iridium (Ir) (space group Fm-3m, No. 225), freestanding [111]-oriented nanowire, 1.52 nm in diameter,, 85 atoms per period; DFT (r2SCAN) (remark: not checked against measurements); excess energy over the bulk crystal (0 K) 0.751 eV/atom; excess energy per nominal surface area (0 K) 3.20 J/m²
zirconium disilicide (ZrSi2) (space group Cmcm, No. 63), freestanding [001]-oriented nanowire, 0.59 nm in diameter,, 6 atoms per unit cell, composition Zr2Si4; PBEsol on rescaled r²SCAN geometries (remark: not checked against measurements); excess energy over the bulk crystal (0 K) 1.262 eV/atom; excess energy per nominal surface area (0 K) 1.81 J/m²
Cu3Al (space group Pmmn, No. 59), isolated 1.47 nm thick (100) slab, a shorter than b, 7 atomic layers; RPBE on rescaled r²SCAN geometries (remark: not checked against measurements); excess energy over the bulk crystal (0 K) 0.120 eV/atom; excess energy per nominal surface area (0 K) 1.12 J/m²
Pd2Al3 (space group P-3m1), free-standing 1.05 nm thick (11-20) film, 5 atomic layers; PBEsol on rescaled r²SCAN geometries (remark: not checked against measurements); excess energy over the bulk crystal (0 K) 0.287 eV/atom; excess energy per nominal surface area (0 K) 1.53 J/m²
OsSi (space group Pm-3m), free-standing 2.97 nm thick (111) film, 35 atomic layers, both faces Si-terminated; DFT (r2SCAN) (remark: not checked against measurements); excess energy over the bulk crystal (0 K, surplus atoms referred to diamond Si) 0.078 eV/atom; excess energy per nominal surface area (0 K, surplus atoms referred to diamond Si) 1.46 J/m²
Co (space group Fm-3m), free-standing 4 nm thick (111) film, 20 atomic layers; RPBE on rescaled PBEsol geometries (remark: not checked against measurements); excess energy over the bulk crystal (0 K) 0.063 eV/atom; excess energy per nominal surface area (0 K) 1.84 J/m²
Ru2Si (space group Pnma, No. 62), freestanding [010]-oriented nanowire, 0.79 nm in diameter,, 15 atoms per unit cell, composition Ru10Si5; DFT (r2SCAN) (remark: not checked against measurements; magnetic here, unlike the bulk, perhaps spuriously); excess energy over the bulk crystal (0 K) 1.150 eV/atom; excess energy per nominal surface area (0 K) 2.79 J/m²
ScAl (space group Pm-3m, No. 221), isolated 4.06 nm thick (110) slab, 17-layer slab; PBEsol on rescaled r²SCAN geometries (remark: not checked against measurements); excess energy over the bulk crystal (0 K) 0.084 eV/atom; excess energy per nominal surface area (0 K) 1.44 J/m²
Cu2Al3 (space group P-3m1, No. 164), isolated 1 nm thick (0001) slab, 10 atomic planes, both surfaces ending in Al 0.95 Å above the adjacent Cu plane as cut; DFT (r2SCAN) (remark: not checked against measurements); excess energy over the bulk crystal (0 K) 0.252 eV/atom; excess energy per nominal surface area (0 K) 1.39 J/m²
Ru2Al3 (space group I4/mmm, No. 139), freestanding [100]-oriented nanowire, 1.34 nm in diameter,, 32 atoms per unit cell, composition Al19Ru13; RPBE on rescaled r²SCAN geometries (remark: not checked against measurements); excess energy over the bulk crystal (0 K, surplus atoms referred to Ru metal) 0.521 eV/atom; excess energy per nominal surface area (0 K, surplus atoms referred to Ru metal) 2.01 J/m²
Nb (space group Im-3m), free-standing 0.46 nm diameter [100] nanowire, 3 atoms per repeat; RPBE on rescaled r²SCAN geometries (remark: not checked against measurements); excess energy over the bulk crystal (0 K) 2.230 eV/atom; excess energy per nominal surface area (0 K) 2.21 J/m²
molybdenum phosphide (MoP) (space group P-6m2, No. 187), freestanding [10-10]-oriented nanowire, 1.66 nm in diameter,, 84 atoms per unit cell, composition Mo42P42; PBEsol on rescaled r²SCAN geometries (remark: not checked against measurements); excess energy over the bulk crystal (0 K) 0.583 eV/atom; excess energy per nominal surface area (0 K) 2.73 J/m²
tantalum monocarbide (TaC) (space group Fm-3m, No. 225), isolated 1.79 nm thick (100) slab, 8-layer slab; DFT (r2SCAN) (remark: not checked against measurements); excess energy over the bulk crystal (0 K) 0.128 eV/atom; excess energy per nominal surface area (0 K) 1.64 J/m²
HfN (space group Fm-3m), free-standing 1.17 nm thick (111) film, 9 atomic layers, both faces Hf-terminated; PBEsol on rescaled r²SCAN geometries (remark: not checked against measurements); excess energy over the bulk crystal (0 K, surplus atoms referred to Hf metal) 0.263 eV/atom; excess energy per nominal surface area (0 K, surplus atoms referred to Hf metal) 2.18 J/m²
tantalum mononitride (TaN) (space group Fm-3m, No. 225), isolated 0.64 nm thick (111) slab, 5 atomic planes thick, tantalum outermost on each side; RPBE on rescaled r²SCAN geometries (remark: not checked against measurements); excess energy over the bulk crystal (0 K, surplus atoms referred to Ta metal) 0.464 eV/atom; excess energy per nominal surface area (0 K, surplus atoms referred to Ta metal) 2.18 J/m²
PtAl (space group P2_13, No. 198), isolated 3.1 nm thick (110) slab, 54-layer slab, Al-terminated on both sides, surface layer 0.65 Å above the next Al/Pt layer before relaxation; RPBE on rescaled r²SCAN geometries (remark: not checked against measurements); excess energy over the bulk crystal (0 K) 0.095 eV/atom; excess energy per nominal surface area (0 K) 1.58 J/m²